compound	symmetry	case	method	remark	result
gas-phase dissociation GaMe2(OEt)⁻ → GaMe2⁻ + OEt	-	-	ωB97M-V//ωB97X-D3(BJ)	not checked against measurements; a structure keeps a stray imaginary mode; the ion is at best metastable	dissociation energy at 0 K 3.02 eV
gas-phase reaction W(NMe2)6 + H2O → W(NMe2)5(OH) + HNMe2	-	-	PBE0-D3(BJ)	not checked against measurements	reaction enthalpy ΔH$_{r}$ at T = 298 K -20.2 kJ mol⁻¹; reaction entropy change at 298 K, 1 bar 62 J/(mol K)
a rearranged form of amorphous SiO2 with OH, after replacing 0.7 OH per nm² by Cl	-	1.45 nm² cell	r2SCAN+rVV10	one patch of a glass that a learned potential made	highest occupied state of the slab's upper half relative to the vacuum level -8.09 eV; LUMO energy of the top half of the slab with respect to the vacuum level -1.70 eV
Si	-	V$_\text{Si}$–Te$_\text{Si}$ pair, charge +1, spin 1/2, about Cs symmetry, nucleus: Si with 4 Si at 2.35 to 2.36 Å, 3.83 Å from the atom with the most spin, mean of 2 alike	r2SCAN on HSE06 geometries	the isotropic part lacks core polarization	isotropic HFCC of ²⁹Si -29.3 MHz; axial spin-dipolar term b of the ²⁹Si A-tensor (A∥ = a$_{iso}$ + 2b) -5.02 MHz
β-Si$_{3}$N$_{4}$(0001) with 6.0 surface NH$_{2}$ and 6.0 surface NH species per square nanometre	-	reaction Hf-N-H* + AlCl3 → Hf-N-AlCl2* + HCl (next cycle's ligand exchange; following N-H* + HfCl4 → N-HfCl3* + HCl and then N-HfCl3* + NH3 → N-HfCl2(NH2)* + HCl and then N-HfCl2(NH2)* + NH3 → N-HfCl(NH2)2* + HCl and then N-HfCl(NH2)2* + NH3 → N-Hf(NH2)3* + HCl; the grafted Hf is bonded to one N and two NH2 of the surface), 1.50 nm² cell	ωB97M-V//r2SCAN+rVV10	not checked against measurements	precursor-state adsorption energy before reaction (negative = bound) -3.28 eV; E(separated products) − E(separated reactants) -1.56 eV; reaction energy from separated reactants to adsorbed products, before desorption -2.00 eV; energy required to desorb the gaseous product 0.44 eV
SiI$_{4}$ adsorbate on a clean NiSi(010) substrate, space group Pnma (No. 62, standard setting), b shortest	-	coverage 0.89 per nm², reacted: split into SiI2 (on Ni and Si) and 2 × I (on Ni and Si), 2 I-Si bonds opened	r2SCAN+rVV10	not checked against measurements; the thin slab distorts; the surface is metastable, as it has a lower form; other products may be lower	reactive adsorption energy relative to the gas-phase molecule (negative = exothermic) -4.15 eV
amorphous multicomponent oxide with In, Ga and Zn cations in a mole ratio of 3:1:1	-	In atom (bonded to 5 O; 3.84 Å from the defect) at interstitial H (charge +1; as a hydroxyl; nearest metals In at 2.4 Å, In at 2.8 Å, Zn at 2.8 Å, In at 2.8 Å and In at 2.9 Å)	DFT-r2SCAN	such values missed their lab check, which had only other elements; a learned potential made the glass	¹¹⁵In quadrupole coupling C_Q (eQV_zz/h) 168 MHz; asymmetry parameter η of the electric field gradient tensor 0.32
a free-standing (100) film of 6 cation layers cut from monoclinic (P21/c) Hf0.5Zr0.5O2	-	Hf and Zr in alternate planes, 1×2 cell, bare	r2SCAN+rVV10	not checked against measurements; the k-mesh can miss a band edge	mean electron affinity χ of the two faces, referenced to the bulk conduction band minimum 3.56 eV
model 2 of the SiO$_{2}$/Si(110) interface	-	Si atom (bonded to 4 O at 1.61 to 1.65 Å; 4.7 Å from the defect's centre; 4.1 Å into the amorphous SiO2 from the interface) at a Si dangling bond (backed by three O) (charge 0; spin moment 1 μB; 3.5 Å into the amorphous SiO2 from the interface) in a stack	PBEsol ΔSCF on HSE06 geometries	atoms' shifts narrowly missed their lab check; one small model of the interface; the mean of any spin-split line; the frozen core made Si's shifts 12% too large in test molecules; includes this model's interface dipole	Si 2p CLS vs. the average BE inside defect-free Si 3.91 eV
NiAl	Pm-3m	step along [010] on the Al-ended (100) surface, unreconstructed, one layer high, from the vicinal (201) surface with terraces 5.7 Å wide, second lowest-energy edge termination in PBEsol at midway chemical potentials, whose least coordinated atom is Al with 6 neighbours, with 0.5 more Al atoms per period than the crystal and its terraces would have	LDA on rescaled PBEsol geometries	the same calculation in r2SCAN+rVV10 missed its lab check	step-edge formation energy per repeat (Δμ at the centre of the window between the elemental limits) 698 meV; step energy per unit length at chemical potentials midway between the pure-element limits 246.0 meV/Å; formation energy per step period at the chemical potential of elemental nickel 1053 meV; formation energy per step period at the chemical potential of elemental aluminum 343 meV
decomposition of chemisorbed or physisorbed CH$_{3}$OH to surface-bound CH$_{2}$OH and H on Al/Rh-terminated RhAl(110)	-	-	optB88-vdW//rev-vdW-DF2	not checked against measurements	reaction energy relative to isolated adsorbed species, without coadsorbate interactions 0.12 eV
gaseous 1-C4H8	-	name: 1-butene	ωB97M-V//ωB97X-D3(BJ)	-	cation relaxation energy (E$_{relaxed}$ − E$_{neutral}$ geometry) -0.27 eV